Computed values

Calculations on BaCuZn2 (R3m) with DFT (LDA) yield an electronic DOS in a window of about ±0.2 eV centered on the Fermi energy of 0.608 states/eV per atom and an average v$_{F}$ of 5.280 10⁵ m/s. With BEEF-vdW, we obtain for Y$_{2}$ScInN (P4/mmm) an electronic DOS in a window of about ±0.2 eV centered on the Fermi energy of 0.492 states/eV per atom, a Voigt–Reuss–Hill shear modulus of 66.76 GPa, a Young's modulus (Voigt–Reuss–Hill average) of 160.8 GPa, an elastic stiffness constant C$_{11}$ of 182.7 GPa, an elastic stiffness constant C$_{12}$ of 33.47 GPa and an elastic stiffness constant C$_{13}$ of 53.18 GPa. With DFT-HSE06, we obtain for La2Cu2AlInGa4 (Pmm2, no. 25) (under biaxial strain of +1.5% in the (100) plane, other dimensions fixed) an electronic DOS in a window of about ±0.2 eV centered on the Fermi energy of 0.233 states/eV per atom, an elastic strain energy of 5.369 meV per atom and an avg. in-plane stress (+ = tension) of 2.761 GPa. Calculations on CeAg3As2 (P-3m1) with WC yield an electronic DOS in a window of about ±0.2 eV centered on the Fermi energy of 1.496 states/eV per atom, a spin polarization around the Fermi energy of 86.52 % and a maximum spin magnetic moment on a single atom of 0.811 μ_B. With SG4, we obtain for Zr$_{2}$NbSi$_{2}$ (P4/mbm) an electronic DOS in a window of about ±0.2 eV centered on the Fermi energy of 0.413 states/eV per atom. Calculations on BaAuSn3 (I4mm) (-3% biaxial strain in the (001) plane) with PBEsol+D3(BJ) yield an electronic DOS in a window of about ±0.2 eV centered on the Fermi energy of 0.252 states/eV per atom. With DFT-HSE06, we obtain for ZrScGa4 (P6/mmm) an electronic DOS in a window of about ±0.2 eV centered on the Fermi energy of 0.259 states/eV per atom. Calculations on Ti2Fe2Co2AlGa (P-4m2) (on the lattice of Ti2Fe2Ir2AlGa) with DFT (LDA) yield an electronic DOS in a window of about ±0.2 eV centered on the Fermi energy of 0.237 states/eV per atom.